First-principles data

When an O atom (bonded to 1 In and 2 Ga; 2.64 Å from the defect) at interstitial H (charge -1; as H on metal; nearest metals Ga at 1.8 Å, In at 1.9 Å, In at 3.0 Å, In at 3.6 Å and In at 3.7 Å) in a-In-Ga-O (cation ratio In:Ga = 1:1) is calculated with LAK on r2SCAN geometries (remark: such values missed their lab check; a learned potential made the glass; usually not the lowest form at this charge; includes a lasting rearrangement of the glass), the oxygen-17 quadrupolar coupling C_Q is 4.79 MHz.
We ran LAK on r2SCAN geometries on an O atom (bonded to 3 Ga; 3.42 Å from the defect) at interstitial H (charge +1; as a hydroxyl; nearest metals Ga at 2.4 Å, Ga at 2.7 Å, Ga at 3.1 Å, Ga at 3.3 Å and Ga at 3.3 Å) in amorphous Ga2O3 (remark: such values missed their lab check; a learned potential made the glass) and found that its oxygen-17 quadrupolar coupling C_Q is 4.89 MHz.
When an O atom (bonded to 4 Zn; 2.95 Å from the defect) at an O vacancy holding two H (charge +2; as one H on metal and a hydroxyl; the missing O was bonded to 4 Zn; nearest metals Zn at 1.9 Å, Zn at 1.9 Å, Zn at 2.1 Å, Zn at 3.2 Å and Zn at 3.4 Å) in a-In-Zn-O (cation ratio In:Zn = 1:3) is calculated with LAK on r2SCAN geometries (remark: such values missed their lab check; a learned potential made the glass), the oxygen-17 quadrupolar coupling C_Q is 1.86 MHz.
We ran r2SCAN on an O atom (bonded to 1 In and 2 Zn; 3.22 Å from the defect) at interstitial H (charge -1; as H on metal; nearest metals In at 1.9 Å, In at 1.9 Å, Ga at 3.2 Å, Ga at 3.3 Å and Ga at 3.3 Å) in amorphous oxide with a metal composition of In:Ga:Zn = 3:1:1 (remark: such values missed their lab check; a learned potential made the glass; usually not the lowest form at this charge) and found that its oxygen-17 quadrupolar coupling C_Q is 5.01 MHz and its EFG asymmetry parameter η is 0.22.
We ran r2SCAN on an O atom (bonded to 3 In and 1 Zn; 3.99 Å from the defect) at interstitial H (charge +1; as a hydroxyl; nearest metals Zn at 2.4 Å, In at 2.6 Å, In at 2.7 Å, In at 2.7 Å and Zn at 3.0 Å) in a-In-Zn-O (cation ratio In:Zn = 2:1) (remark: such values missed their lab check; a learned potential made the glass; includes a lasting rearrangement of the glass) and found that its oxygen-17 quadrupolar coupling C_Q is -3.26 MHz and its EFG asymmetry parameter η is 0.45.
When an O atom (neighbours Ga at 1.89 Å (which has 4 O), Ga at 1.91 Å (4 O), Ga at 1.92 Å (4 O); 1.83 Å from the defect) at an O vacancy holding one H (charge +1; as H on metal; the missing O was bonded to 1 In and 3 Ga; nearest metals Ga at 1.9 Å, Ga at 1.9 Å, Ga at 2.2 Å, In at 2.3 Å and Ga at 3.4 Å) in a-In-Ga-O (cation ratio In:Ga = 1:2) is calculated with LAK on r2SCAN geometries (remark: such values missed their lab check; a learned potential made the glass), the oxygen-17 quadrupolar coupling C_Q is 4.77 MHz and the EFG asymmetry parameter η is 0.46.
We ran r2SCAN on an O atom (bonded to 3 Ga and 1 Zn; to 3 Ga without the defect; 3.27 Å from the defect) at interstitial H (charge +1; as a hydroxyl; nearest metals Zn at 2.5 Å, Ga at 2.5 Å, Zn at 2.5 Å, Zn at 2.6 Å and Ga at 2.8 Å) in a-Ga-Zn-O (cation ratio Ga:Zn = 1:1) (remark: such values missed their lab check; a learned potential made the glass; includes a lasting rearrangement of the glass; the sign means little, as η is near 1) and found that its oxygen-17 quadrupolar coupling C_Q is -3.33 MHz and its EFG asymmetry parameter η is 0.91.
We ran LAK on r2SCAN geometries on an O atom (neighbours In at 2.07 Å (which has 5 O), In at 2.07 Å (6 O), In at 2.26 Å (6 O), In at 2.48 Å (6 O); 2.74 Å from the defect) at an O vacancy (charge +2; the missing O was bonded to 1 In and 2 Zn; nearest metals In at 2.2 Å, Zn at 2.3 Å, Zn at 2.5 Å, In at 3.2 Å and In at 3.7 Å) in a-In-Zn-O (cation ratio In:Zn = 5:1) (remark: such values missed their lab check; a learned potential made the glass) and found that its oxygen-17 quadrupolar coupling C_Q is 3.22 MHz and its EFG asymmetry parameter η is 0.60.
When an O atom (bonded to 3 Ga at 1.84 to 1.88 Å) in amorphous oxide with a metal composition of In:Ga:Zn = 1:4:1 (defect-free, quenched sample 5) is calculated with r2SCAN (remark: such values missed their lab check; a learned potential made the glass), the oxygen-17 quadrupolar coupling C_Q is 5.41 MHz and the EFG asymmetry parameter η is 0.32.
We ran r2SCAN on an O atom (bonded to 2 In and 2 Ga at 1.95 to 2.32 Å) in a-In-Ga-O (cation ratio In:Ga = 2:1) (defect-free, quenched sample 7) (remark: such values missed their lab check; a learned potential made the glass) and found that its oxygen-17 quadrupolar coupling C_Q is 3.11 MHz and its EFG asymmetry parameter η is 0.24.
We ran HSE06 on r2SCAN geometries on an O atom (bonded to 3 In; 3.61 Å from the defect) at an O vacancy holding one H (charge +1; as H on metal; the missing O was bonded to 4 In; nearest metals In at 2.0 Å, In at 2.1 Å, In at 2.2 Å, In at 2.9 Å and In at 3.5 Å) in In2O3 (amorphous) (remark: such values missed their lab check; a learned potential made the glass) and found that its oxygen-17 quadrupolar coupling C_Q is 5.73 MHz.
We ran r2SCAN on an O atom (bonded to 3 Ga at 1.83 to 2.02 Å) in a-Ga-Zn-O (cation ratio Ga:Zn = 5:1) (defect-free, quenched sample 5) (remark: such values missed their lab check; a learned potential made the glass) and found that its oxygen-17 quadrupolar coupling C_Q is 5.76 MHz and its EFG asymmetry parameter η is 0.57.
When an O atom (neighbours Zn at 1.86 Å (which has 4 O), Zn at 1.95 Å (4 O), In at 2.02 Å (5 O); 2.81 Å from the defect) at an O vacancy holding one H (charge -1; as H on metal; the missing O was bonded to 1 Ga and 3 Zn; nearest metals Zn at 1.7 Å, Ga at 2.1 Å, Zn at 2.5 Å, Zn at 2.8 Å and In at 2.8 Å) in amorphous oxide with a metal composition of In:Ga:Zn = 2:1:2 is calculated with r2SCAN (remark: such values missed their lab check; a learned potential made the glass; it may ionize in a larger cell; metals trap two of the electrons, and in HSE06 such forms are almost never as stable as charge +1; the sign means little, as η is near 1), the oxygen-17 quadrupolar coupling C_Q is 3.43 MHz and the EFG asymmetry parameter η is 0.92.
When an O atom (bonded to 2 In, 1 Ga and 1 Zn; 3.97 Å from the defect) at an O vacancy holding two H (charge 0; as two H on metals; the missing O was bonded to 1 Ga and 3 Zn; nearest metals Zn at 1.9 Å, Zn at 2.0 Å, Zn at 2.5 Å, Ga at 3.2 Å and Zn at 3.3 Å) in amorphous In-Ga-Zn oxide (In:Ga:Zn = 2:1:3) is calculated with LAK on r2SCAN geometries (remark: such values missed their lab check; a learned potential made the glass), the oxygen-17 quadrupolar coupling C_Q is 2.71 MHz.
When an O atom (bonded to 2 In and 1 Ga; 3.83 Å from the defect) at an O vacancy holding one H (charge -1; as H on metal; the missing O was bonded to 1 In and 2 Ga; nearest metals Ga at 1.6 Å, In at 1.7 Å, Ga at 2.1 Å, In at 3.5 Å and In at 3.6 Å) in amorphous oxide with a metal composition of In:Ga:Zn = 4:1:1 is calculated with HSE06 on r2SCAN geometries (remark: such values missed their lab check; a learned potential made the glass; it may ionize in a larger cell; metals trap two of the electrons, and in HSE06 such forms are almost never as stable as charge +1), the oxygen-17 quadrupolar coupling C_Q is 5.22 MHz.
When an O atom (bonded to 1 In and 2 Ga; 2.72 Å from the defect) at an O vacancy holding one H (charge -1; as H on metal; the missing O was bonded to 2 In and 1 Ga; nearest metals Ga at 1.7 Å, In at 1.8 Å, In at 2.2 Å, Ga at 3.1 Å and Ga at 3.4 Å) in amorphous oxide with a metal composition of In:Ga:Zn = 3:2:1 is calculated with HSE06 on r2SCAN geometries (remark: such values missed their lab check; a learned potential made the glass; it may ionize in a larger cell; metals trap two of the electrons, and in HSE06 such forms are almost never as stable as charge +1), the oxygen-17 quadrupolar coupling C_Q is 5.96 MHz.
We ran LAK on r2SCAN geometries on an O atom (bonded to 2 In and 2 Zn; 2.90 Å from the defect) at an O vacancy holding two H (charge 0; as two H on metals; the missing O was bonded to 1 In and 2 Zn; nearest metals Zn at 1.9 Å, In at 2.1 Å, Zn at 2.1 Å, Zn at 2.8 Å and Zn at 3.0 Å) in amorphous In-Ga-Zn oxide (In:Ga:Zn = 5:1:6) (remark: such values missed their lab check; a learned potential made the glass; includes a lasting rearrangement of the glass) and found that its oxygen-17 quadrupolar coupling C_Q is 1.43 MHz.
We ran r2SCAN on an O atom (bonded to 1 In and 3 Zn; to 1 In and 2 Zn without the defect; 3.44 Å from the defect) at interstitial H (charge -1; as a hydroxyl; nearest metals Zn at 2.5 Å, In at 2.6 Å, In at 2.8 Å, Zn at 2.8 Å and In at 3.5 Å) in amorphous In-Zn oxide (In:Zn = 1:1) (remark: such values missed their lab check; a learned potential made the glass; it may ionize in a larger cell; metals trap two of the electrons, and in HSE06 such forms are almost never as stable as charge +1; includes a lasting rearrangement of the glass) and found that its oxygen-17 quadrupolar coupling C_Q is 3.21 MHz and its EFG asymmetry parameter η is 0.46.
When an O atom (bonded to 2 In and 2 Zn; 2.84 Å from the defect) at an O vacancy (charge +2; the missing O was bonded to 3 In; nearest metals In at 2.5 Å, In at 2.6 Å, In at 3.0 Å, Zn at 3.2 Å and Zn at 3.4 Å) in amorphous oxide with a metal composition of In:Ga:Zn = 3:1:2 is calculated with HSE06 on r2SCAN geometries (remark: such values missed their lab check; a learned potential made the glass), the oxygen-17 quadrupolar coupling C_Q is -3.04 MHz.
When an O atom (neighbours Zn at 1.87 Å (which has 3 O), Zn at 1.99 Å (4 O), Zn at 2.00 Å (4 O), Zn at 2.03 Å (4 O); 2.8 Å from the defect) at an O vacancy (charge +2; the missing O was bonded to 1 In and 3 Zn; nearest metals Zn at 1.6 Å, Zn at 2.2 Å, Zn at 2.2 Å, In at 3.2 Å and In at 3.3 Å) in a-In-Zn-O (cation ratio In:Zn = 1:2) is calculated with r2SCAN (remark: such values missed their lab check; a learned potential made the glass; includes a lasting rearrangement of the glass), the oxygen-17 quadrupolar coupling C_Q is 2.30 MHz and the EFG asymmetry parameter η is 0.21.
When an O atom (bonded to 1 In and 2 Ga; 3.21 Å from the defect) at interstitial H (charge +1; as a hydroxyl; nearest metals In at 2.7 Å, In at 2.8 Å, In at 3.0 Å, Ga at 3.2 Å and Ga at 3.3 Å) in amorphous InGaZnO4 of low density (5.53 g/cm³) is calculated with r2SCAN (remark: such values missed their lab check; a learned potential made the glass; includes a lasting rearrangement of the glass), the oxygen-17 quadrupolar coupling C_Q is 5.19 MHz and the EFG asymmetry parameter η is 0.50.
We ran r2SCAN on an O atom (bonded to 2 Ga and 1 Zn at 1.84 to 1.94 Å) in a-Ga-Zn-O (cation ratio Ga:Zn = 1:2) (defect-free, quenched sample 7) (remark: such values missed their lab check; a learned potential made the glass) and found that its oxygen-17 quadrupolar coupling C_Q is 5.06 MHz and its EFG asymmetry parameter η is 0.41.
When an O atom (bonded to 2 In and 1 Ga; 3.73 Å from the defect) at interstitial H (charge -1; as a hydroxyl; nearest metals Ga at 2.2 Å, Zn at 2.3 Å, In at 2.4 Å, In at 3.0 Å and In at 3.0 Å) in amorphous In-Ga-Zn oxide (In:Ga:Zn = 2:1:1) is calculated with LAK on r2SCAN geometries (remark: such values missed their lab check; a learned potential made the glass; it may ionize in a larger cell; metals trap two of the electrons, and in HSE06 such forms are almost never as stable as charge +1), the oxygen-17 quadrupolar coupling C_Q is 3.40 MHz.
We ran HSE06 on r2SCAN geometries on an O atom (bonded to 1 In and 3 Zn at 1.93 to 2.46 Å) in amorphous oxide with a metal composition of In:Ga:Zn = 1:1:4 (defect-free, quenched sample 5) (remark: such values missed their lab check; a learned potential made the glass) and found that its oxygen-17 quadrupolar coupling C_Q is -1.42 MHz.
We ran LAK on r2SCAN geometries on an O atom (bonded to 2 In and 1 Ga; 2.74 Å from the defect) at an O vacancy holding one H (charge +1; as H on metal; the missing O was bonded to 2 In and 1 Ga; nearest metals In at 1.9 Å, In at 2.1 Å, Ga at 2.8 Å, Zn at 3.3 Å and Ga at 3.4 Å) in amorphous oxide with a metal composition of In:Ga:Zn = 1:3:2 (remark: such values missed their lab check; a learned potential made the glass) and found that its oxygen-17 quadrupolar coupling C_Q is 2.75 MHz.
When an O atom (bonded to 3 In and 1 Ga; 2.95 Å from the defect) at an O vacancy (charge +2; the missing O was bonded to 2 In and 2 Ga; nearest metals Ga at 2.3 Å, In at 2.3 Å, Ga at 2.4 Å, In at 2.6 Å and Ga at 3.4 Å) in amorphous In-Ga oxide (In:Ga = 3:1) is calculated with LAK on r2SCAN geometries (remark: such values missed their lab check; a learned potential made the glass; includes a lasting rearrangement of the glass), the oxygen-17 quadrupolar coupling C_Q is 3.02 MHz.
When an O atom (bonded to 3 Ga; 2.96 Å from the defect) at interstitial H (charge -1; as a hydroxyl; nearest metals Ga at 2.3 Å, Zn at 2.5 Å, Ga at 2.7 Å, Zn at 2.8 Å and Ga at 2.9 Å) in amorphous Ga-Zn oxide (Ga:Zn = 2:1) is calculated with HSE06 on r2SCAN geometries (remark: such values missed their lab check; a learned potential made the glass; metals trap two of the electrons), the oxygen-17 quadrupolar coupling C_Q is 5.86 MHz.
When an O atom (bonded to 1 In and 2 Ga; 2.93 Å from the defect) at interstitial H (charge -1; as H on metal; nearest metals In at 1.7 Å, Ga at 2.3 Å, Ga at 2.7 Å, Ga at 2.9 Å and Ga at 3.0 Å) in a-In-Ga-O (cation ratio In:Ga = 1:5) is calculated with r2SCAN (remark: such values missed their lab check; a learned potential made the glass; usually not the lowest form at this charge; includes a lasting rearrangement of the glass), the oxygen-17 quadrupolar coupling C_Q is 3.84 MHz and the EFG asymmetry parameter η is 0.43.
We ran LAK on r2SCAN geometries on an O atom (bonded to 2 Ga and 2 Zn; 2.67 Å from the defect) at an O vacancy holding one H (charge -1; as H on metal; the missing O was bonded to 1 Ga and 3 Zn; nearest metals Ga at 1.6 Å, Zn at 1.7 Å, Zn at 2.1 Å, Zn at 2.2 Å and Zn at 3.0 Å) in amorphous Ga-Zn oxide (Ga:Zn = 1:5) (remark: such values missed their lab check; a learned potential made the glass; it may ionize in a larger cell; metals trap two of the electrons, and in HSE06 such forms are almost never as stable as charge +1) and found that its oxygen-17 quadrupolar coupling C_Q is 3.50 MHz.